Computed values

| crystal | system | theory | remark | result |
|---|---|---|---|---|
| clean Pt(111) | inhibitor layer of butylphosphonic acid (bound by BuPO3H2 → PC4H10O3* + ½ H2), 1.67 nm² supercell | rev-vdW-DF2//r²SCAN+rVV10 | r2SCAN+rVV10 missed its lab check on layers' densities and losses | incremental reaction energy per molecule from 0 to 0.6 molecules per nm² -0.79 eV; incremental reaction energy per molecule from 0.6 to 1.2 molecules per nm² -1.18 eV; incremental reaction energy per molecule from 1.2 to 1.8 molecules per nm² -1.20 eV; incremental reaction energy per molecule from 1.8 to 2.4 molecules per nm² -0.68 eV; incremental reaction energy per molecule from 2.4 to 3 molecules per nm² -0.84 eV; incremental reaction energy per molecule from 3 to 3.6 molecules per nm² -0.45 eV |
| wurtzite ZnO doped with 25% Be on the cation sites | single-domain (0001) epitaxial film, -3% biaxial strain, alloy modeled by one Zn₃₆Be₁₂O₄₈ SQS | DFT (LDA) | not checked against measurements | elastic stiffness constant C11 268 GPa; elastic stiffness constant C12 157 GPa; elastic stiffness constant C13 134 GPa; elastic stiffness constant C33 318 GPa; elastic stiffness constant C44 46 GPa |